Computed values

1. cubic CoSnSi in F-43m: N12 density of states within about 0.2 eV of the Fermi energy 0.469 states/eV per atom, mean Fermi velocity ⟨vF⟩ 6.301 10⁵ m/s, Hill shear modulus 42.54 GPa, polycrystalline Young's modulus (Hill) 116.1 GPa, C11 214.7 GPa, C12 107.8 GPa